Calculated properties

## CuAlSn2O6 (space group R3), at 4 GPa
DFT (r2SCAN) results
computed bandgap energy: 0.00 eV

## tetragonal RuWTaTi (space group P4mm, No. 99)
DFT (PBEsol) results
E_f: -0.34 eV atom⁻¹

## orthorhombic Pt2Nb (space group Immm, No. 71), +4.5% shear strain between [100] and [001]
BLYP results
average DOS within approximately ±0.2 eV of the Fermi level: 0.642 states/eV per atom
avg. Fermi velocity v_F: 5.559 10⁵ m/s
energy relative to the unstrained structure: 6.667 meV atom⁻¹
tangential stress: 2.761 GPa

## monoclinic ordered PbZnSe1.5Te0.5 (space group Pm, No. 6)
DFT (LDA) results
directionally averaged hole effective mass (harmonic mean): 0.626 m0

## trigonal strontium disilicide (space group P-3m1, No. 164)
hybrid DFT (HSE06) results
remark: doubtful: it includes the strain energy of another functional's geometry
energy relative to the I41/amd phase: -30.29 meV atom⁻¹

## monoclinic Sb2Ti4O11 (space group C2/m, No. 12)
DFT (PBEsol) results
average volume per atom: 12.0 Å³/atom

## rhombohedral In3BiTe6 (space group R3m, No. 160)
rVV10 results
average DOS within approximately ±0.2 eV of the Fermi level: 0.306 states/eV per atom

## orthorhombic Be3HgS2Se2 (space group Pmm2, No. 25)
PBE0 results
computed bandgap energy: 3.11 eV

## tetragonal tetrapalladium sulfide (space group P-42_1c, No. 114), +1% uniaxial strain along [110]
DFT (PBEsol) results
computed bandgap energy: 0.00 eV

## monoclinic ordered CuGaS0.5Te1.5 (space group C2, No. 5), -1% biaxial strain in the (001) plane
DFT (r2SCAN) results
average volume per atom: 24.6 Å³/atom

## monoclinic ordered AlSb0.25As0.75 (space group P2_1, No. 4)
DFT (PBEsol) results
shear modulus (VRH average): 38.00 GPa
VRH Young's modulus: 95.45 GPa
enthalpy of mixing ΔH_mix from the Pa-3 end members AlAs and AlSb: 16.46 meV atom⁻¹
Poisson's ratio (Voigt–Reuss–Hill average): 0.256
empirical-model Hv: 5.738 GPa
longitudinal sound speed in the polycrystalline material: 5.216 km/s

## rhombohedral AlZr2N (space group R-3m, No. 166), on the lattice of Ti2AlN
DFT (PBEsol) results
bulk resistivity at room temperature: 20.7 μΩ·cm

## BaSr3Sn2S8 (space group C2)
MACE-MPA-0 (machine-learned potential) results
transverse acoustic velocity v_T in polycrystalline form: 2.076 km/s
θ_D from the mean sound velocity: 224.0 K

## cubic CrBa2SbO6 (space group Fm-3m, No. 225), +1.5% biaxial strain in the (111) plane, other dimensions held
PBE0 results
computed bandgap energy: 3.40 eV

## tetragonal MgSrBa2 (space group P4/mmm, No. 123)
WC results
average DOS within approximately ±0.2 eV of the Fermi level: 1.251 states/eV per atom
avg. Fermi velocity v_F: 2.441 10⁵ m/s

## trigonal Sn3HfSe8 (space group P-3m1, No. 164)
r²SCAN+rVV10 results
remark: doubtful: it includes the strain energy of another functional's geometry
enthalpy of mixing ΔH_mix from the P-3m1 end members SnSe2 and HfSe2: 44.43 meV atom⁻¹

## monoclinic Al2Ag2Mg (space group C2/m, No. 12)
EAM (force field) results
remark: doubtful: it relaxed to a cell whose proportions differ from the given one's by over 8%
average volume per atom: 18.3 Å³/atom

## zinc-blende ZnS (space group F-43m), +1% uniaxial strain along [001]
DFT (LDA) results
computed bandgap energy: 1.87 eV
measured: unstrained ZnS (zincblende, F-43m): band gap 3.54 eV (300 K, direct)

## hexagonal AlNaAsH (space group P6_3mc, No. 186)
evGW0@r²SCAN results
computed bandgap energy: 3.35 eV

## monoclinic Ti2NbHfN2 (space group Pm, No. 6)
DFT (PBEsol) results
bulk resistivity at room temperature: 38.1 μΩ·cm

## rhombohedral Zn4Mg3S5Se2 (space group R3m, No. 160)
PET-OMAD-S (machine-learned potential) results
E_f: -0.99 eV atom⁻¹

## tetragonal Co3Rh3MoTi (space group P-4m2, No. 115)
SevenNet-0 (machine-learned potential) results
remark: without LO-TO splitting
highest phonon wavenumber at q = 0 (without LO–TO splitting): 213 cm⁻¹

## trigonal Y6O (space group P-31m, No. 162)
hybrid DFT (HSE06) results
average DOS within approximately ±0.2 eV of the Fermi level: 1.154 states/eV per atom

## tetragonal SnIrSr (space group P4/nmm, No. 129)
hybrid DFT (HSE06) results
average volume per atom: 25.6 Å³/atom